First-principles data

We ran r2SCAN with spin–orbit coupling + Boltzmann transport with a constant mean free path on LaPdSn (P-62m) (r2SCAN structure) (remark: the same calculation in r2SCAN missed its lab check; so anisotropic that a polycrystal's value can lie far from the mean) and found that its apparent carrier conc. n_Hall at 295 K (from magnitude of avg. RH) is 0.591 ×10²² cm⁻³ and its Hall mobility per nanometre of carrier mean free path (T = 295 K) is 2.31 cm²/(V s).
We ran HSE06 on wurtzite GaN with Ca on 6.25% of the cation sites and compensating vacancies on 2.08% of the N sites (stress-free, one quasi-random Ga45Ca3N47 cell, single domain) (remark: not checked against measurements) and found that its piezoelectric tensor component e33 is 1.03 C/m2, its piezoelectric tensor component e31 is -0.41 C/m2, its piezoelectric tensor component e15 is -0.29 C/m2 and its clamped-film piezoelectric coefficient e31,f is -0.70 C/m2.